When LaTaF$_{8}$ (P$\bar{4}$) is calculated with r2SCAN, the volume is 12.3 Å³/atom.